Computed values

compound	symmetry	case	theory	remark	result
triclinic ordered ZnSn0.5Si0.25Ge0.25N2	P1	-	r2SCAN meta-GGA	-	directional harmonic mean hole mass ⟨1/m_h*⟩⁻¹ 0.488 mₑ
monoclinic ordered Zr0.25Ti0.75O2	Cm	-1% isotropic strain within the (100) plane	DFT (PBE)	doubtful	directional harmonic mean hole mass ⟨1/m_h*⟩⁻¹ 3.871 mₑ
NaCl-type KI	-	-	DFT (PBE)	-	directional harmonic mean hole mass ⟨1/m_h*⟩⁻¹ 1.071 mₑ
HfO2	P42/nmc	+4.5% biaxial strain in the (001) plane, other dimensions held	rev-vdW-DF2	doubtful	directional harmonic mean hole mass ⟨1/m_h*⟩⁻¹ 1.315 mₑ
h-BN	-	under +2.25% shear between [11-20] and [1-100]	optB88-vdW	doubtful	directional harmonic mean hole mass ⟨1/m_h*⟩⁻¹ 1.000 mₑ
ilmenite CdSnO3	R-3	-	MS2	doubtful	directional harmonic mean hole mass ⟨1/m_h*⟩⁻¹ 2.572 mₑ
Y2O3	R-3c	-	DFT (PBE)	doubtful	directional harmonic mean hole mass ⟨1/m_h*⟩⁻¹ 2.401 mₑ
pyrochlore Sc2Si2O7	Fd-3m	at 6 GPa	DFT (PBEsol)	-	directional harmonic mean hole mass ⟨1/m_h*⟩⁻¹ 1.359 mₑ
Ta2O5	Pmmn	-0.5% uniaxial strain along [001]	DFT (PBEsol)	-	directional harmonic mean hole mass ⟨1/m_h*⟩⁻¹ 2.147 mₑ
tetragonal NaLaTi2O6	P4/mmm	-	WC	doubtful	directional harmonic mean hole mass ⟨1/m_h*⟩⁻¹ 1.232 mₑ
monoclinic HfPtS4	P2/m	+3% uniaxial strain parallel to [100]	PBE+D3(BJ)	-	directional harmonic mean hole mass ⟨1/m_h*⟩⁻¹ 0.630 mₑ; strain energy 1.671 meV per atom; uniaxial stress (+ tensile, − compressive) 0.960 GPa
trigonal ordered Ga0.5Al0.5N	P3m1	+1.5% isotropic strain within the (0001) plane	r2SCAN meta-GGA	-	directional harmonic mean hole mass ⟨1/m_h*⟩⁻¹ 0.643 mₑ
Mg3Zn5O8	Pm	-2% uniaxial strain along [001]	PW91	-	directional harmonic mean hole mass ⟨1/m_h*⟩⁻¹ 0.752 mₑ
monoclinic PbGa2O4	Cc	-	DFT-LDA	doubtful	directional harmonic mean hole mass ⟨1/m_h*⟩⁻¹ 2.181 mₑ
Cd2MnS2Se	P3m1	-	DFT (PBE)	not the ground state	directional harmonic mean hole mass ⟨1/m_h*⟩⁻¹ 0.235 mₑ; maximum local spin moment 4.339 μ_B
In4Ga4S3Se5	P3m1	+2.25% shear strain between [1-100] and [0001]	r²SCAN+D3(BJ)	doubtful	directional harmonic mean hole mass ⟨1/m_h*⟩⁻¹ 0.324 mₑ
Sr2HfTiO6	Pmm2	+3% biaxial strain in the (001) plane, other dimensions held	DFT (PBEsol)	doubtful	directional harmonic mean hole mass ⟨1/m_h*⟩⁻¹ 1.514 mₑ
cubic SrZrO3	-	+3% isotropic strain within the (111) plane	WC	-	directional harmonic mean hole mass ⟨1/m_h*⟩⁻¹ 1.299 mₑ; strain energy 22.00 meV per atom; half-trace of the in-plane stress tensor (compression negative) 8.088 GPa
orthorhombic Ba2LaTaO6	Pmm2	at 2 gigapascals	r2SCAN meta-GGA	doubtful	directional harmonic mean hole mass ⟨1/m_h*⟩⁻¹ 2.654 mₑ
ferroelectric orthorhombic ZrO2	-	+2% isotropic strain within the (100) plane	DFT-LDA	-	directional harmonic mean hole mass ⟨1/m_h*⟩⁻¹ 1.808 mₑ
GaAlAs2	P3m1	on the lattice of GaAlP2	r²SCAN+D3(BJ)	-	directional harmonic mean hole mass ⟨1/m_h*⟩⁻¹ 0.260 mₑ
cubic CsCuMoS4	F-43m	-	vdW-DF-cx	doubtful	directional harmonic mean hole mass ⟨1/m_h*⟩⁻¹ 5.284 mₑ
berlinite AlPO4	P3121	-	r2SCAN meta-GGA	doubtful	directional harmonic mean hole mass ⟨1/m_h*⟩⁻¹ 3.915 mₑ
tetragonal ordered Ba0.5Sr0.5TiO3	P4/mmm	-	DFT (PBE)	doubtful	directional harmonic mean hole mass ⟨1/m_h*⟩⁻¹ 1.188 mₑ